Computed values

With BEEF-vdW, we obtain for a (010) thin film of Hg3ZnS4 (thickness ≈ 8 Å, indices referred to the ordered cell) an EA of 4.87 eV.